First-principles data

At the TM level, GaAl2B2N5 [Imm2] shows a mean electron effective mass of 0.42 m_e.
According to DFT (LDA), NaHgSe [C2/m] has a mean electron effective mass of 0.21 m_e.